1. fluorine incorporated in place of oxygen in a low-density amorphous InGaZnO4 network (mass density 4.75 g/cm³), nearest neighbors of the original O atom: Ga (1.88 Å), Zn (2.01 Å), In (2.26 Å), In (2.45 Å): DD-PBE0 (remark: a learned potential made the glass; not checked against measurements; one site in one model) transition level (1+/1−) below Ec 0.50 eV
2. F on O's site in amorphous In-Ga-Zn oxide (In:Ga:Zn = 3:2:1), at an O site originally bonded to Ga at 1.88 Å, Zn at 1.98 Å, In at 2.36 Å, In at 2.58 Å: HSE06 (relaxed in HSE06) (remark: a learned potential made the glass; not checked against measurements; one site in one model; includes a lasting rearrangement of the glass) transition level (1+/1−) below Ec -0.55 eV
3. an O vacancy in amorphous Ga-Zn oxide (Ga:Zn = 5:1), 174-atom sample no. 4: HISS (remark: a learned potential made the glass; not checked against measurements) E_CBM − ε(+2/0), each charge state in its own ground-state site 1.04 eV
4. N_O in amorphous In-Zn oxide (In:Zn = 2:1), oxygen position formerly bound to one zinc (1.98 Å) and three indium atoms (2.12, 2.12, 2.59 Å): HISS (remark: a learned potential made the glass; not checked against measurements, and a related check on crystals missed; one site in one model) transition level (1+/1−) below Ec 0.87 eV, transition level (1+/1−) above Ev 1.91 eV
5. O_i in a-In-Ga-Zn-O (In:Ga:Zn = 1:3:6), site where the 0 charge state forms a peroxide anion, each O coordinated to two Zn, at 1.96 and 1.98 Å for one O and 2.01 and 2.07 Å for the other: HSE06 (remark: a learned potential made the glass; not checked against measurements, and a related check on crystals missed; a single hole may be bound too weakly; one site in one model) double acceptor level (1−/2−) below Ec 1.41 eV, double acceptor level (1−/2−) above Ev 1.32 eV
6. O interstitial in amorphous In-Ga-O (In:Ga = 2:1), where the defect of charge 0 is a peroxide species, first O coordinated to Ga at 1.86 Å and In at 2.17 Å, second to In at 2.22 and 2.52 Å: DD-PBE0 (remark: a learned potential made the glass; not checked against measurements, and a related check on crystals missed; one site in one model; includes a lasting rearrangement of the glass) transition level (0/2−) below Ec 1.32 eV, transition level (0/2−) above Ev 1.78 eV
7. substrate-free 1L h-BN with one adsorbed Al atom: r2SCAN+rVV10 + SOC (remark: the conduction band edge is a weakly bound state; such values missed their lab check) donor level (1+/0) below Ec 3.27 eV, acceptor level (0/1−) below Ec 0.35 eV
8. substitutional nitrogen impurity (N_O) in amorphous In-Ga-Zn-O of composition In:Ga:Zn = 1:4:1, O site, pre-defect nearest-neighbor distances 1.96 Å (Zn), 1.98 Å (Zn), 2.02 Å (Ga), 2.17 Å (In): r2SCAN (remark: a learned potential made the glass; not checked against measurements, and a related check on crystals missed; a single hole may be bound too weakly; one site in one model) acceptor level (0/1−) below Ec 0.93 eV, acceptor level (0/1−) above Ev 0.86 eV